Computed values

r2SCAN predicts that Pt6ZnGa [P4/mmm] has a states at Fermi level with spin-orbit coupling of 0.78 per eV per atom.